compound  case  method  remark  shortest bond from adsorbate N to surface Zn [Å]  largest change in Si-N bond length on adsorption [Å]  largest change in C-N bond length on adsorption [Å]  largest change in Si-H bond length on adsorption [Å]
SiH3(NMe2) adsorbed on fluorinated wurtzite ZnO(10-10), with 11.9 F per nm²  coverage 0.75 per nm², intact  r2SCAN+rVV10  the surface is metastable, as it has a lower form; at best metastable, as a reacted form is lower in r2SCAN+rVV10; a bond of the surface opens  2.04  0.079  0.038  -0.011